With transition-state theory on r2SCAN+rVV10, we obtain for the reaction O-H* + Hf(MeCp)2Me(OMe) → O-Hf(MeCp)2(OMe)* + CH4 (Hf(MeCp)2Me(OMe) = methoxo(methyl)bis(methylcyclopentadienyl)hafnium) at a full inhibitor layer of ethanol (bound by EtOH + OH* → C2H5O* + H2O; 5.9 per nm²), less one molecule per cell, on amorphous HfO2 with 6.7 OH per nm² (1.19 nm² cell, gas at 10 Pa) (remark: not checked against measurements; a spectator ligand has slipped on or left its metal; one patch of a glass that a learned potential made; with estimated vibrations) an Arrhenius activation energy for reaction from the adsorbed state (250 °C) of 2.45 eV, a log10 of the pre-exponential factor for the reaction from the adsorbed state in s⁻¹ at 250 °C of 10.1, a lg(k/s⁻¹) for the reaction starting from the adsorbed state, 250 °C of -13.5, a log10 of the rate constant of the reverse reaction in s⁻¹ at 250 °C of -4.9 and a log10 of the reactive sticking probability at 250 °C of -24.2. With optB88-vdW//r2SCAN+rVV10, we obtain for the reaction RuO4 → RuO3* + O* at a full inhibitor layer of butyltrihydroxysilane (bound by Si(nBu)(OH)3 → SiC4H11O3* + ½ H2; 5.1 per nm²) on bare Ru(0001) (1.57 nm² cell) (remark: not checked against measurements; from a constrained structure, not a true saddle) an apparent barrier (transition state vs. separated reactants) of -2.36 eV and a change in transition-state energy due to the inhibitor (inhibited − uninhibited, most favorable site on each) of 2.20 eV.